Calculated properties

We ran HISS on the (101) Nb2VSi2 surface (P4/mbm, No. 127) (12.4 Å film) (remark: doubtful: it includes the strain energy of another functional's geometry) and found that its surface energy per unit area is 2.83 J/m2.